Calculated properties

| Compound | Space group | System | Theory | Remark | Result |
|---|---|---|---|---|---|
| MnO3Sr | R-3c | spins alternating (0001) planes | HSE06 | - | magnetic moment 0.00 μ_B/atom |
| Ti4Ru2Fe4Ir2Zn3Ga | Fmm2 | at 4 GPa | GAM | doubtful | calculated Eg 0.00 eV |
| Mo2NiPdSi2 | F-43m | - | PET-OMat-S (machine-learned potential) | - | frequency of the lowest Γ-point optical mode (negative values denote imaginary frequencies) -27.54 cm-1 |
| Co5Nb3Ti2 | P4/mmm | on the lattice of Ti2Nb3Ru5 | r2SCAN | - | bulk modulus B 128 GPa |
| SeTe2Zn3 | C222 | - | PBEsol | - | ΔEf -0.34 eV atom⁻¹ |
| Se2SnTe2Zr | P2/m | - | rVV10 | - | cell volume per atom 30.2 Å³ per atom |
| F4H2Zn | C2/m | - | HSE06+BSE | - | Eb (lowest direct exciton) 2.001 eV; real part of the complex refractive index at 589 nm with excitonic effects 1.532 |
| Pt5Rh2 | C2/m | +1% uniaxial strain along [100] | r2SCAN | - | largest Pt–ligand distance in the first coordination shell 2.814 Å; strain averaged over the two transverse directions -0.373 % |
| Fe3Ga4Ru | P4/mmm | - | PET-OMat-S (machine-learned potential) | - | single-crystal elastic constant C44 61.74 GPa; VRH Poisson's ratio 0.335; longitudinal sound speed in the polycrystalline material 4.560 km/s; shear sound speed (polycrystalline) 2.273 km/s; elastic Debye temperature θD 323.7 K |
| Cr | Im-3m | +1% biaxial strain in the (001) plane | TPSS | - | DOS near EF (about ±0.2 eV) 0.692 states/eV per atom; average Fermi velocity 5.304 10⁵ m/s; strain energy 3.925 meV atom⁻¹; mean in-plane normal stress in the tension-positive convention 5.640 GPa |
| RbScTe2 | R-3m | - | HSE06 | - | frequency of the lowest Γ-point optical mode (negative values denote imaginary frequencies) 65.12 cm-1 |
| Mo3NiV4 | P4/mmm | - | PBEsol | - | reflectance at 589 nm 61.81 %; 589 nm refractive index 3.531; k at 589 nm 4.056; 193 nm refractive index 0.721; k at 193 nm 2.686 |